DFT results

formula	theory	specific resistance [fΩ m²]
Σ19(116) Mo GB (variant 2) with S_i at site 3	r2SCAN (CP2K, on a learned potential's structure, f shell: True, mesh ang: 28, transmission mesh ang: 130)	1.098
C-decorated (21-30) grain boundary of Ru (interstitial site no. 2)	LDA (CP2K, on a learned potential's structure, grid ry: 600, mesh ang: 28, transmission mesh ang: 130)	0.697
Cu Σ5(210) grain boundary with substitutional O at the loose site and a vacancy at the tight site	r2SCAN (our DFT code, on a learned potential's structure)	1.261
(134) Σ13 coincidence-site-lattice boundary of rhodium with an interstitial silicon atom in hole 1	r2SCAN (our DFT code, on a learned potential's structure)	0.506
copper Σ5(210) boundary with an interstitial carbon impurity at site #2	LDA (SIESTA, on a learned potential's structure, single-ζ, grid ry: 500, mesh ang: 44, reach ang: 12, transmission mesh ang: 220)	0.921
Σ11(332) grain boundary in Mo with C in hole 3 and C for its roomy atom and C for its tight atom	r2SCAN (our DFT code, on a learned potential's structure, transmission mesh ang: 130)	1.280
Σ9(221) grain boundary in Co with substitutional F at the loose site	r2SCAN (our DFT code)	1.042
a Σ13(320) grain boundary in Cu with its roomy atom taken out and its tight atom taken out, in a 2-fold cell	LDA (CP2K, on a learned potential's structure, grid ry: 600, mesh ang: 28, transmission mesh ang: 130)	0.12
Mo Σ13(510) CSL boundary	r2SCAN (CP2K, on a learned potential's structure, mesh ang: 28, transmission mesh ang: 130)	0.543
W Σ9(114) GB + Cl (interstitial, site 2)	r2SCAN (CP2K, on a learned potential's structure, mesh ang: 28, transmission mesh ang: 130)	1.719
Mo Σ19(116) GB with O substituting for Mo at the open site	LDA (SIESTA, on a learned potential's structure, basis: double-ζ polarised, mesh ang: 28, transmission mesh ang: 130)	0.967
Ir Σ19(331) GB with Cl substituting for Ir at the open site	LDA (CP2K, on a learned potential's structure, grid ry: 600, mesh ang: 28, transmission mesh ang: 130)	0.781